Computed values

Task: estimate the r2SCAN meta-GGA result for PtCaTeO6 [P312, No. 149] (for T = 600 K).
Answer: median phonon MFP for thermal transport 20 nm, median vg (heat carriers) 2.8 km/s and median lifetime of heat-carrying phonons 7.0 ps